Calculated properties

According to AM05, CdAl2C (P63/mmc) has a formation enthalpy of 0.07 eV/atom.

According to MACE-MPA-0 (machine-learned potential), Zr4CrCN4 (Imm2) has a formation enthalpy of -1.32 eV/atom.

At the MS1 level, hexagonal Hf4ScGaN2 (P-6m2, no. 187) (remark: doubtful: it includes the strain energy of another functional's geometry) shows a formation enthalpy of -1.01 eV/atom.

According to r2SCAN+D4, BiAsSe3 (R3m) has a formation enthalpy of -0.24 eV/atom.

At the DFT-HSE06 level, hexagonal HfTaAl (P63/mmc, no. 194) shows a formation enthalpy of -0.30 eV/atom.

At the DFT-r2SCAN level, tetragonal HfTaV2Ge2 (P4mm, no. 99) shows a formation enthalpy of -0.57 eV/atom.

At the MACE-MPA-0 (machine-learned potential) level, tetragonal HfTiSi (P4/nmm, no. 129) shows a formation enthalpy of -0.47 eV/atom.

At the RPA@r2SCAN level, tetragonal Ti4MoRh3 (P4/mmm, no. 123) shows a formation enthalpy of -0.62 eV/atom.

At the optPBE-vdW level, monoclinic Pd2PtSn4 (C2/m, no. 12) shows a formation enthalpy of -0.41 eV/atom.

At the SOGGA level, cubic GeNbF6 (Fm-3m, no. 225) shows a formation enthalpy of -2.52 eV/atom.

According to SevenNet-l3i5+D3(BJ) (machine-learned potential), triclinic C6H14N4O4Se2 (P-1, no. 2) (remark: doubtful: it relaxed to a cell whose proportions differ from the given one's by over 8%) has a formation enthalpy of -0.40 eV/atom.

At the MS1 level, hexagonal Mg6CuGa2 (P-62m, no. 189) shows a formation enthalpy of -0.13 eV/atom.

According to RPA@PBEsol, TiPt2Al (P4/mmm) (remark: doubtful: it includes the strain energy of another functional's geometry) has a formation enthalpy of -0.99 eV/atom.

At the DFT-HSE06 level, orthorhombic Co2PtAl4 (Imm2, no. 44) (remark: doubtful: it includes the strain energy of another functional's geometry) shows a formation enthalpy of -0.31 eV/atom.

At the DFT-HSE06 level, rhombohedral Pd3Se2 (R32, no. 155) shows a formation enthalpy of -0.40 eV/atom.

According to DFT-r2SCAN, monoclinic LaSnO2Br (Cm, no. 8) has a formation enthalpy of -2.52 eV/atom.